Simulation summary

With PBE+U, we obtain for CsRb2Ni2F9 in #194 a net magnetic moment μ of 0.43 μB/atom.
With PBE, we obtain for La2TiFeO6 in #148 (biaxially strained by -1% in the (0001) plane) a net magnetic moment μ of 0.40 μB/atom.
With PBEsol, we obtain for CoF2 in P42/mnm (-4.5% biaxial strain in the (001) plane, other dimensions held) a net magnetic moment μ of 0.00 μB/atom.
With PBE, we obtain for RuCo5 in P-3m1 (-3.6% biaxial strain in the (0001) plane) a net magnetic moment μ of 1.27 μB/atom.